DFT results

Calculations on a V_O–2H complex near the Al$_2$O$_3$/GaN(0001) interface (a-Al$_2$O$_3$/GaN(0001) Ga-face, interface 1, 0.8 Å into the a-Al$_2$O$_3$) with HSE06 (remark: one site in one model) yield a net magnetic moment (spin only) in charge state 0 of 0.00 μ_B.
Calculations on the etch step NF3(g) → 2 F (each on 3 Ni) + NF (on 3 Ni) (NF3 breaking its N-F bond) on bare Ni(111) surface (surface area of 0.83 nm² per cell) with r2SCAN+rVV10 yield a Bader atomic charge of the reacting nickel atom in the transition-state structure of 0.11 e, a Bader atomic charge of the reacting nitrogen atom in the transition-state structure of 0.62 e and a Bader atomic charge of the reacting fluorine atom in the transition-state structure of -0.36 e.
With r2SCAN on r2SCAN+rVV10 geometries, we obtain for a free-standing (001) slab of monoclinic (P21/c) ZrO$_2$ with 6 cation layers (2×1, no adsorbates, 2 N_O + 1 V_O / 54 Å², dopants in cation layer 2 counted from the surface) (remark: the same calculation in r2SCAN+rVV10 missed its lab check; includes a move of the O vacancy to the surface; the doped film is only metastable with the dopants in the middle) an E$_{seg}$ relative to the film center (negative favors segregation) of -0.282 eV per N.
Calculations on the first transition state in the aqueous oxidation of the Si-C bond of SiF3-CH2SiH3 (a cluster model of SiC or SiCO) by H2O2 (3 further explicit waters, etchant at 1 mol/L, multistep oxidation; at this point: Si-O forms and H transfer) with ωB97M-V/SMD//B3LYP-D4 yield a WBI of the Si–C bond to the leaving group of 0.77, a partial charge on the central Si from IAO population analysis of 1.92 e, an IAO atomic charge on the departing C atom of -1.14 e and a Wiberg bond order (WBO) of the forming silicon–oxygen bond of 0.43.
Calculations on the carbon interstitial ($\mathrm{C_{i}}$) in hexagonal Ta$_5$N$_6$ (P6$_3$/mcm) (C on the N site with the host atom pushed off it, p(CH$_4$) = p(H$_2$) = 1 bar, assuming no compound formation) with RPBE on rescaled r2SCAN geometries (remark: not checked against measurements; the real crystal is probably full of vacancies, unlike this ideal one) yield a log10 of the carbon solubility (atoms per host atom) at 100 °C of -59.2, a log10 of the carbon solubility (atoms per host atom) at 400 °C of -30.7 and a log10 of the carbon solubility (atoms per host atom) at 800 °C of -17.3.
Calculations on hexagonal tantalum nitride (P-62m) (ε-phase, shear on the (01-10) plane in the [0001] direction, all other stresses relaxed) with PBEsol (remark: past the first instability in r2SCAN) yield a shear stress based on instantaneous area at a shear strain γ of 21% of 30.9 GPa, a shear stress based on instantaneous area at a shear strain γ of 24.5% of 31.6 GPa and a shear stress based on instantaneous area at a shear strain γ of 28% of 31.0 GPa.
With PBEsol, we obtain for the band of the Si-O stretch of OH bonded to Si (one mode per cell) at the reacting site after the step O-H* + Ru(EtCp)(dmpd) → O-Ru(EtCp)* + Hdmpd (dmpd = 2,4-dimethylpentadienyl) on α-cristobalite SiO$_2$(101) with a single-silanol density of 4.9 nm⁻² (in-plane cell area of 1.6 nm²) (remark: such values missed their lab check in r2SCAN+rVV10; the product may have lower forms) a harmonic wavenumber of 903 1/cm.
With HSE06 (relaxed in HSE06), we obtain for the molecular O$_2$ interstitial defect in amorphous InZnO (In/Zn = 1/5) (remark: a learned potential made the glass; not checked against measurements, and a related check on crystals missed) a standard deviation across sites adjacent to voids of the effective correlation energy U of 0.59 eV.